Simulation summary

r²SCAN run on non-crystalline In–Ga–Zn oxide with [In]:[Ga]:[Zn] = 3:2:1, O atom (bonded to 3 In and 1 Ga; 3.53 Å from the defect) at interstitial H (charge +1; as a hydroxyl; nearest metals Ga at 2.4 Å, Zn at 2.7 Å, In at 2.7 Å, Ga at 2.8 Å and In at 3.2 Å) (remark: such values missed their lab check; a learned potential made the glass) finished: quadrupole coupling C_Q of ¹⁷O = 3.79 MHz, field-gradient asymmetry η = 0.33
HSE06 on r²SCAN geometries run on non-crystalline In–Ga–Zn oxide with [In]:[Ga]:[Zn] = 1:4:1, O atom (bonded to 3 Ga at 1.83 to 1.90 Å), defect-free, quenched sample 5 (remark: such values missed their lab check; a learned potential made the glass) finished: quadrupole coupling C_Q of ¹⁷O = 5.85 MHz
r²SCAN run on amorphous In-Zn oxide (In:Zn = 1:3), O atom (bonded to 2 In and 1 Zn; 3.20 Å from the defect) at an O vacancy (charge +2; the missing O was bonded to 4 Zn; nearest metals Zn at 1.8 Å, Zn at 1.9 Å, Zn at 2.0 Å, Zn at 2.1 Å and Zn at 3.0 Å) (remark: such values missed their lab check; a learned potential made the glass) finished: quadrupole coupling C_Q of ¹⁷O = 5.14 MHz, field-gradient asymmetry η = 0.58
HSE06 on r²SCAN geometries run on amorphous In-Ga oxide (In:Ga = 1:2), O atom (bonded to 3 In; 3.54 Å from the defect) at an O vacancy (charge +2; the missing O was bonded to 1 In and 2 Ga; nearest metals Ga at 1.8 Å, In at 2.1 Å, Ga at 2.6 Å, Ga at 3.2 Å and In at 3.3 Å) (remark: such values missed their lab check; a learned potential made the glass; includes a lasting rearrangement of the glass) finished: quadrupole coupling C_Q of ¹⁷O = 4.99 MHz
LAK on r²SCAN geometries run on low-density amorphous structure of InGaZnO4 at 5.24 grams per cubic centimetre, O atom (bonded to 1 In, 1 Ga and 1 Zn; 2.56 Å from the defect) at an O vacancy with one H 3.1 Å away (charge -1; as H on metal; the missing O was bonded to 1 In, 2 Ga and 1 Zn; the metals nearest to the vacant site are Zn at 1.6 Å, In at 2.0 Å, Ga at 2.3 Å, In at 3.2 Å and Ga at 3.4 Å) (remark: such values missed their lab check; a learned potential made the glass; it may ionize in a larger cell; metals trap two of the electrons, and in HSE06 such forms are almost never as stable as charge +1; the sign means little, as η is near 1) finished: quadrupole coupling C_Q of ¹⁷O = -4.58 MHz
LAK on r²SCAN geometries run on non-crystalline In–Ga–Zn oxide with [In]:[Ga]:[Zn] = 2:1:3, O atom (bonded to 4 In; 4.00 Å from the defect) at an O vacancy (charge 0; the missing O was bonded to 3 In and 1 Zn; nearest metals In at 1.9 Å, Zn at 2.3 Å, In at 2.4 Å, In at 2.5 Å and Zn at 2.8 Å) (remark: such values missed their lab check; a learned potential made the glass; it may ionize in a larger cell) finished: quadrupole coupling C_Q of ¹⁷O = -1.91 MHz
LAK on r²SCAN geometries run on amorphous oxide of In and Ga in the atomic ratio 2:1, O atom (bonded to 4 In; 2.72 Å from the defect) at an O vacancy holding one H (charge +1; as H on metal; the missing O was bonded to 4 In; nearest metals In at 2.2 Å, In at 2.2 Å, In at 2.5 Å, In at 2.6 Å and Ga at 3.6 Å) (remark: such values missed their lab check; a learned potential made the glass) finished: quadrupole coupling C_Q of ¹⁷O = -2.71 MHz
r²SCAN run on amorphous oxide of Ga and Zn in the atomic ratio 5:1, O atom (bonded to 1 Ga and 2 Zn; 3.06 Å from the defect) at an O vacancy holding one H (charge -1; as H on metal; the missing O was bonded to 3 Ga and 1 Zn; nearest metals Ga at 1.6 Å, Ga at 1.7 Å, Ga at 2.3 Å, Zn at 2.6 Å and Ga at 3.4 Å) (remark: such values missed their lab check; a learned potential made the glass; metals trap two of the electrons) finished: quadrupole coupling C_Q of ¹⁷O = 5.00 MHz, field-gradient asymmetry η = 0.74
HSE06 on r²SCAN geometries run on amorphous Ga-Zn oxide (Ga:Zn = 1:5), O atom (bonded to 4 Zn; 3.72 Å from the defect) at interstitial H (charge +1; as a hydroxyl; nearest metals Zn at 2.4 Å, Zn at 2.5 Å, Zn at 2.5 Å, Zn at 2.6 Å and Zn at 2.6 Å) (remark: such values missed their lab check; a learned potential made the glass) finished: quadrupole coupling C_Q of ¹⁷O = 2.20 MHz
r²SCAN run on amorphous oxide of In and Ga in the atomic ratio 1:1, O atom (bonded to 2 In and 1 Ga; 2.84 Å from the defect) at interstitial H (charge -1; as H on metal; nearest metals In at 1.7 Å, Ga at 2.7 Å, In at 2.8 Å, Ga at 2.8 Å and Ga at 3.4 Å) (remark: such values missed their lab check; a learned potential made the glass; usually not the lowest form at this charge) finished: quadrupole coupling C_Q of ¹⁷O = 6.09 MHz, field-gradient asymmetry η = 0.22
LAK on r²SCAN geometries run on amorphous Ga-Zn oxide (Ga:Zn = 2:1), O atom (bonded to 3 Ga; 3.23 Å from the defect) at an O vacancy (charge +2; the missing O was bonded to 3 Ga; nearest metals Ga at 1.7 Å, Ga at 1.9 Å, Ga at 2.5 Å, Ga at 3.3 Å and Zn at 3.3 Å) (remark: such values missed their lab check; a learned potential made the glass; includes a lasting rearrangement of the glass) finished: quadrupole coupling C_Q of ¹⁷O = 4.71 MHz
LAK on r²SCAN geometries run on amorphous oxide of In and Zn in the atomic ratio 5:1, O atom (bonded to 3 In and 1 Zn; 2.70 Å from the defect) at an O vacancy holding one H (charge -1; as H on metal; the missing O was bonded to 4 In; nearest metals In at 2.0 Å, In at 2.2 Å, In at 2.3 Å, In at 2.4 Å and Zn at 3.3 Å) (remark: such values missed their lab check; a learned potential made the glass; it may ionize in a larger cell; metals trap two of the electrons, and in HSE06 such forms are almost never as stable as charge +1; the sign means little, as η is near 1) finished: quadrupole coupling C_Q of ¹⁷O = 1.89 MHz
r²SCAN run on non-crystalline In–Ga–Zn oxide with [In]:[Ga]:[Zn] = 2:3:1, O atom (bonded to 3 In and 1 Zn at 2.04 to 2.20 Å), defect-free, quenched sample 7 (remark: such values missed their lab check; a learned potential made the glass; the sign means little, as η is near 1) finished: quadrupole coupling C_Q of ¹⁷O = -1.92 MHz, field-gradient asymmetry η = 0.92
LAK on r²SCAN geometries run on amorphous In-Ga-Zn oxide (In:Ga:Zn = 1:1:2), O atom (bonded to 1 In, 2 Ga and 1 Zn; 3.92 Å from the defect) at an O vacancy with one H 4.3 Å away (charge -1; as H on metal; the missing O was bonded to 2 In and 2 Zn; the metals nearest to the vacant site are In at 1.7 Å, Zn at 1.9 Å, Zn at 2.0 Å, Zn at 2.6 Å and Zn at 3.3 Å) (remark: such values missed their lab check; a learned potential made the glass; it may ionize in a larger cell; metals trap two of the electrons, and in HSE06 such forms are almost never as stable as charge +1; includes a lasting rearrangement of the glass) finished: quadrupole coupling C_Q of ¹⁷O = 2.70 MHz
LAK on r²SCAN geometries run on amorphous oxide of In and Zn in the atomic ratio 2:1, O atom (bonded to 2 In and 2 Zn; 2.64 Å from the defect) at an O vacancy holding one H (charge +1; as H on metal; the missing O was bonded to 3 In; nearest metals In at 2.0 Å, In at 2.3 Å, In at 2.4 Å, In at 3.1 Å and In at 3.2 Å) (remark: such values missed their lab check; a learned potential made the glass; the structure isn't a minimum in HSE06) finished: quadrupole coupling C_Q of ¹⁷O = -2.34 MHz
HSE06 on r²SCAN geometries run on non-crystalline In–Ga–Zn oxide with [In]:[Ga]:[Zn] = 1:3:6, O atom (bonded to 1 In and 2 Ga; 3.33 Å from the defect) at an O vacancy (charge +2; the missing O was bonded to 1 Ga and 2 Zn; nearest metals Zn at 2.3 Å, Zn at 2.4 Å, Ga at 2.5 Å, Zn at 2.9 Å and Ga at 3.0 Å) (remark: such values missed their lab check; a learned potential made the glass) finished: quadrupole coupling C_Q of ¹⁷O = 5.31 MHz
HSE06 on r²SCAN geometries run on amorphous In-Ga-Zn oxide (In:Ga:Zn = 1:1:4), O atom (bonded to 1 Ga and 3 Zn at 1.90 to 2.10 Å), defect-free, quenched sample 6 (remark: such values missed their lab check; a learned potential made the glass) finished: quadrupole coupling C_Q of ¹⁷O = -2.11 MHz
r²SCAN run on amorphous oxide of In and Ga in the atomic ratio 3:1, O atom (bonded to 4 In; 3.14 Å from the defect) at interstitial H (charge -1; as H on metal; nearest metals In at 1.8 Å, In at 2.1 Å, In at 2.3 Å, In at 2.8 Å and In at 3.5 Å) (remark: such values missed their lab check; a learned potential made the glass; usually not the lowest form at this charge) finished: quadrupole coupling C_Q of ¹⁷O = 3.24 MHz, field-gradient asymmetry η = 0.51
r²SCAN run on amorphous oxide of In and Zn in the atomic ratio 1:5, O atom (bonded to 1 In and 3 Zn at 1.97 to 2.10 Å), defect-free, quenched sample 6 (remark: such values missed their lab check; a learned potential made the glass) finished: quadrupole coupling C_Q of ¹⁷O = 2.58 MHz, field-gradient asymmetry η = 0.58
HSE06 on r²SCAN geometries run on amorphous oxide of In and Ga in the atomic ratio 1:5, O atom (bonded to 1 In and 2 Ga at 1.82 to 2.05 Å), defect-free, quenched sample 8 (remark: such values missed their lab check; a learned potential made the glass) finished: quadrupole coupling C_Q of ¹⁷O = 4.85 MHz
r²SCAN run on amorphous oxide of In and Zn in the atomic ratio 1:1, O atom (bonded to 1 In and 2 Zn; 3.20 Å from the defect) at an O vacancy (charge +2; the missing O was bonded to 1 In and 2 Zn; nearest metals Zn at 2.1 Å, Zn at 2.1 Å, In at 2.5 Å, In at 3.4 Å and Zn at 3.5 Å) (remark: such values missed their lab check; a learned potential made the glass) finished: quadrupole coupling C_Q of ¹⁷O = -3.28 MHz, field-gradient asymmetry η = 0.80
HSE06 on r²SCAN geometries run on amorphous oxide of Ga and Zn in the atomic ratio 1:1, O atom (bonded to 1 Ga and 2 Zn at 1.81 to 1.94 Å), defect-free, quenched sample 8 (remark: such values missed their lab check; a learned potential made the glass; the sign means little, as η is near 1) finished: quadrupole coupling C_Q of ¹⁷O = 3.84 MHz
HSE06 on r²SCAN geometries run on amorphous In-Ga-Zn oxide (In:Ga:Zn = 2:1:2), O atom (bonded to 3 In; 2.92 Å from the defect) at an O vacancy holding one H (charge -1; as H on metal; the missing O was bonded to 3 In and 1 Ga; nearest metals Ga at 1.8 Å, In at 2.2 Å, In at 2.4 Å, In at 2.5 Å and Ga at 3.4 Å) (remark: such values missed their lab check; a learned potential made the glass; it may ionize in a larger cell; metals trap two of the electrons, and in HSE06 such forms are almost never as stable as charge +1) finished: quadrupole coupling C_Q of ¹⁷O = 6.14 MHz
HSE06 on r²SCAN geometries run on amorphous Ga2O3, O atom (bonded to 4 Ga; 3.50 Å from the defect) at an O vacancy (charge +2; the missing O was bonded to 3 Ga; nearest metals Ga at 2.4 Å, Ga at 2.5 Å, Ga at 2.7 Å, Ga at 3.1 Å and Ga at 3.7 Å) (remark: such values missed their lab check; a learned potential made the glass; includes a lasting rearrangement of the glass) finished: quadrupole coupling C_Q of ¹⁷O = 2.35 MHz